Calculated properties

Compound & Space group & System & Method & Remark & Result & expt. \\
\hline
Cs2FeGaS4 & C2 & +3% biaxial strain in the (001) plane & LDA & - & a-axis lattice constant 7.400 Å; b 12.10 Å; lattice constant c 5.568 Å; theoretical density 3.759 g cm⁻³; mean NN distance 2.556 Å; shortest S–neighbor distance in the first coordination shell 2.233 Å & - \\
CsFeS2 & Immm & +1% uniaxial deformation along [010] & r2SCAN+rVV10 & - & computed energy band gap 1.4 eV & - \\
hexagonal lanthanum oxide & - & - & PBE & - & computed E_g^dir 3.962 eV & La2O3 (C-form, Ia-3): optical gap 5.6 eV (film, onset of strong absorption, UV absorption edge) \\
Ge3Si & P-4m2 & - & PET-OMat-S (machine-learned potential) & - & volume 23 Å3/atom & - \\
NaLaScNbO6 & C2/m & +2% uniaxial strain along [100] & PBEsol & - & strain energy E_s 3.344 meV atom⁻¹; uniaxial stress (tension positive) 4.397 GPa & - \\
Hf2TaNbC4 & C2/m & -3% (001) biaxial strain & r2SCAN & - & maximum first-shell bond length around tantalum 2.256 Å; strain along the (001) plane normal 1.543 % & - \\
CoTi2O4 & Fd-3m & - & PBEsol & doubtful & volume 10 Å3/atom & - \\
Ti6SeS5 & P-6m2 & -0.75% (0001) biaxial strain & PBEsol & - & a-axis lattice constant 3.207 Å; lattice constant c 19.52 Å; theoretical density 5.029 g cm⁻³; mean NN distance 2.453 Å; shortest Ti–neighbor distance in the first coordination shell 2.435 Å; maximum first-shell bond length around titanium 2.556 Å & - \\
Mg2SiGeO6 & R3 & +0.5% (0001) biaxial strain & GLLB-SC & - & computed energy band gap 7.9 eV & - \\
SiGe & P-6m2 & -1% uniaxial strain along [11-20] & HSE06 & - & computed E_g^dir 1.148 eV & - \\
Si2GeSn & Pm & +1.5% (010) biaxial strain & r2SCAN & - & lowest optical phonon frequency at Γ (imaginary shown as negative) 50.18 cm-1 & - \\
HfZrV2S8 & P2/m & magnetic moments reversed on every other (001) plane & PBE+D3(BJ) & - & volume 19 Å3/atom & - \\